Calculated properties

According to r²SCAN+U, NiFeHfO5 (space group Pc) has a net magnetic moment μ of 0.12 μB per atom.
At the r²SCAN level, MnRhBe2 (space group Fm-3m) shows a bulk modulus B of 176 GPa.
According to r²SCAN+rVV10, HgBe4Se5 (space group P-4m2) has a cell volume per atom of 19.1 Å3/atom.
According to r²SCAN+rVV10, Si2Se3 (space group R-3) has a calculated VBM–CBM gap of 2.50 eV.
According to r²SCAN, the Al11As7Te6(331) surface (space group F-43m) (remark: may be polar) has a surface energy per unit area of 0.75 J/m^2.
At the r²SCAN level, Ca3MoO5 (space group P21/c) (remark: the magnetic order is undecided) shows a maximum on-site magnetic moment of 1.09 μ_B, a μ0M of 0.19 T and an energy change from FM to the most stable non-FM ordering of 0.0 meV per magnetic atom.
According to r²SCAN, BaY2SnSe6 (space group Pnnm) has an E_f of -1.71 eV per atom.
According to r²SCAN, Al3O5H (space group C2/c) has a density of 3.84 g/cm3, an energy relative to competing phases of 39 meV/atom and an atomisation energy per atom of 5.94 eV per atom.
According to r²SCAN, YHfGe2N5 (space group C2/m) has an E_f of -0.93 eV per atom.
At the r²SCAN level, Nb2Cr4C3 (space group P21/m) shows a net magnetic moment μ of 0.00 μB per atom.
According to r²SCAN, the (130) surface of Ti4N (space group Cmmm) has a vacuum work function of 3.83 eV.
At the r²SCAN level, PaFe2 (space group Fd-3m) shows a net magnetic moment μ of 0.95 μB per atom.
At the r²SCAN+U level, MnTiGeO6 (space group Pmn21) shows a bulk modulus B of 242 GPa.
According to G0W0@r²SCAN (with r²SCAN's spin-orbit coupling added), PbSnSe3 (space group Pnma) has a calculated minimum direct band gap (G0W0+SOC) of 1.19 eV and a calculated difference between the direct and fundamental band gaps (G0W0+SOC) of 0.04 eV.
At the r²SCAN level, the (100) surface of V5Si3 (space group I4/mcm) shows a vacuum work function of 3.56 eV.
According to r²SCAN, Ba2HfOS3 (space group C2/m) has a net magnetic moment μ of 0.00 μB per atom.
According to r²SCAN, Cu5RuO4 (space group P21/m) has a cell volume per atom of 11.8 Å3/atom.
According to r²SCAN, Cu2ZrO3 (space group Pnna) has a calculated VBM–CBM gap of 1.48 eV.
According to r²SCAN, Ca2FeCuAs2 (space group P-6m2) has a calculated VBM–CBM gap of 0.00 eV.
According to r²SCAN+rVV10, Sn3Bi2 (space group R-3m) has an E_f of 0.07 eV per atom.
According to r²SCAN, AgPtAuO2 (space group P2/m) (remark: the magnetic order is undecided) has a net magnetic moment μ of 0.03 μB per atom.
According to HSE, Cu3O2(BO3) (space group P21/c) has a calculated VBM–CBM gap of 1.41 eV.
At the GGA-PBEsol level, YNb3C3 (space group P1) shows a cell volume per atom of 13.5 Å3/atom.
At the r²SCAN level, the ScSbO4(10-1) surface (space group P2/c) shows a surface energy per unit area of 1.44 J/m^2.